Q: What does r²SCAN+rVV10 with PBEsol's Born charges and ε∞ give for perovskite BaTiO3 with 2 Y substituting for Ba and 1 Ba vacancy per 8 formula units (lowest arrangement found, stress-free, space group P4mm, pseudocubic axes a ≤ b ≤ c, single domain at 0 K and fixed strain) (remark: this method missed its lab check; functionals give different forms of the perovskite cell; the cell is polar, so this may be a frozen ferroelectric's response)?
A: The mean static permittivity is 40.6, the static permittivity along a is 52.8, the static permittivity along b is 52.8 and the static permittivity along c is 16.2.

Q: What does HSE06 give for one Si atom replacing C in the vicinity of the SiO2/4H-SiC(11-20) interface (0.3 Å into the 4H-SiC from interface 2, at a site bonded to 1 O + 3 Si) (remark: one site in one model; its depth differs with its charge; this method missed its lab check)?
A: The isotropic Si-29 hyperfine coupling of the atom with the most spin (charge state -1) is -441.9 MHz.

Task: estimate the optB88-vdW on rev-vdW-DF2 geometries result for an ordered monolayer of the thiol C12H10S (R-SH → RS* + ½ H2, R = biphenyl-4-yl) on unmodified copper (111) (coverage 4.55 molecules nm⁻², 2 per surface cell) (remark: not checked against measurements; noisy by about 0.05 eV).
Answer: work function of the uncoated surface 5.06 eV

Q: What does PBEsol give for nitrogen-doped polar orthorhombic HfO2 (space group Pca2_1), N on 3.12% of anion sites, compensating V_O on 1.56% of O sites (fully relaxed (zero stress), Hf32O61N2 supercell, single ferroelectric domain, Voigt axes 1 ∥ long lattice vector and 3 ∥ P counted from fluorite) (remark: not checked against measurements)?
A: The piezoelectric constant e33 is -1.05 C/m², the piezoelectric constant e31 is -1.31 C/m², the piezoelectric constant e32 is -1.24 C/m², the piezoelectric constant e15 is -0.17 C/m² and the piezoelectric constant e24 is 0.65 C/m².

Q: What does dielectric-dependent range-separated hybrid r²SCAN give for a vacancy at a Sn site in free-standing monolayer puckered SnS (remark: such values missed their lab check)?
A: The transition level above valence band (0/-2) is 1.53 eV, the transition level below conduction band (0/-2) is 1.55 eV and the transition level relative to the vacuum level (0/-2) is -4.14 eV.

Q: What does rev-vdW-DF2 give for the surface reaction RhH(ads) + H(ads) → Rh(ads) + H2(ads) on RhAl(110), Al/Rh-terminated (remark: this method missed its lab check; only an estimate, as no saddle converged)?
A: The activation barrier from the separately adsorbed reactants is 1.35 eV.

Q: What does r²SCAN+rVV10//rev-vdW-DF2 give for the dissociation step *CC(O)CHC(C)O → *CHC(C)O + *CCO on O/Rh(211) with 5.6 O atoms per nm² already on the surface (supercell area of 1.07 nm²) (remark: not checked against measurements; the layer rearranges into a higher form than its reference, and a lower one may exist; the search may have missed a lower arrangement of the layer; the slab's lower magnetic state isn't used)?
A: The reaction energy (each species adsorbed separately) is -0.07 eV.

Task: estimate the B2GP-PLYP-D3(BJ)//ωB97X-D3(BJ) result for the formation of the InBr⁺/H⁻ ion pair in electron collisions with free InHBr molecules (remark: not checked against measurements).
Answer: thermochemical threshold energy at 0 K 9.38 eV

Task: estimate the r²SCAN-D4//ωB97X-D3(BJ) result for the gas-phase dissociative electron attachment e⁻ + IrCp(C2Me2) → Ir(C2Me2) + Cp⁻ (C2Me2: 2-butyne) (remark: not checked against measurements).
Answer: thermochemical threshold energy at 0 K 3.02 eV

Q: What does transition-state theory on r²SCAN+rVV10 give for the reaction RuCpEt(CO)2 → Ru(C5H5)Et(CO)* + CO (RuCpEt(CO)2 = dicarbonyl(cyclopentadienyl)(ethyl)ruthenium) at a full inhibitor layer of acetic acid (bound by AcOH + OH* → C2H3O2* + H2O; 0.7 per nm²) on amorphous SiO2 with a methylated surface, used as a model of SiOCH, having 2.8 Si-CH3 and 1.4 OH per square nanometer (1.45 nm² supercell, gas pressure 10 Pa) (remark: not checked against measurements; from a constrained structure, not a true saddle; one patch of a glass that a learned potential made; the slab may have a lower form; with estimated vibrations)?
A: The log10 of the net rate per site in s⁻¹, ignoring competing reactions (150 °C) is -21.8, the log10 of the net rate per site in s⁻¹, ignoring competing reactions (250 °C) is -18.0 and the log10 of the net rate per site in s⁻¹, ignoring competing reactions (350 °C) is -15.3.

Q: What does PBEsol ΔSCF on r²SCAN+rVV10 geometries give for an O atom (in CHO2; bonded to C, and to In of the surface) of reacted HCOOH (split into CHO2 (on In and Zn) and H (on O)) on clean amorphous InGaZnO4 surface (surface coverage 0.86 nm⁻²) (remark: not checked against measurements; one small patch, and a learned potential made the glass; other products may be lower)?
A: The core-level O 1s binding-energy shift (relative to O bonded to C in gaseous HCOOH) is -0.81 eV.

Q: What does LAK on r²SCAN geometries give for 4H-SiC (P63mc) with Bi on 2.08% of the Si sites (1.0×10²¹ cm⁻³) (periodic array of neutral dopants, site beside 4 C (quasi-cubic), at the undoped r2SCAN lattice, site symmetry 3m, no spin-orbit coupling) (remark: not checked against measurements; another form is close in energy, and other methods may prefer it)?
A: The shift of the valence band edge on doping (aligned at the host's cores) is -0.014 eV, the spectral weight kept by the valence band edge is 96 %, the share of the valence band edge on Bi is 1.0 %, the spin splitting of the valence band edge (minority minus majority) is 0.016 eV, the shift of the conduction band edge on doping (aligned at the host's cores) is -0.100 eV and the spectral weight kept by the conduction band edge is 94 %.

Task: estimate the r2SCAN result for a substitutional zinc impurity at the aluminum site (ZnAl) in TiAl3 (I4/mmm) (most stable of the symmetry-inequivalent sites) (remark: not checked against measurements).
Answer: solution energy (against bulk Zn and bulk Al) 0.53 eV

Task: estimate the rev-vdW-DF2 result for SiH2CH3 adsorbed on Si-terminated C54-TiSi2(111).
Answer: shortest bond from adsorbate Si to surface Si 2.31 Å, shortest bond from adsorbate Si to surface Ti 2.87 Å, shortest bond from adsorbate H to surface Ti 1.97 Å, C-H bond length within the adsorbate 1.10 Å, C-Si bond length within the adsorbate 1.87 Å and longest Si-H bond length within the adsorbate 1.57 Å

Task: estimate the LDA result for polar orthorhombic (Pca21) HfO2 with Ti on 6.25% of the cation sites (clamped to the polar phase's (111) plane at -1% biaxial strain, in its own lowest orientation, one quasi-random Hf30Ti2O64 cell) (remark: not checked against measurements).
Answer: shortest edge of the pseudocubic cell 4.937 Å, middle edge of the pseudocubic cell 4.963 Å and longest edge of the pseudocubic cell 5.148 Å

Task: estimate the PBEsol on HSE06 geometries result for a substitutional nitrogen impurity at the oxygen site (NO) in bixbyite In2O3 (charge +3, spin 1, about C1 symmetry, nucleus: In with 5 O at 2.06 to 2.37 Å and 1 N at 2.32 Å, 2.32 Å from the atom with the most spin) (remark: the isotropic part lacks core polarization).
Answer: isotropic ¹¹⁵In hyperfine coupling a -3.50 MHz and axial ¹¹⁵In hyperfine coupling b (A∥ = a + 2b) 5.95 MHz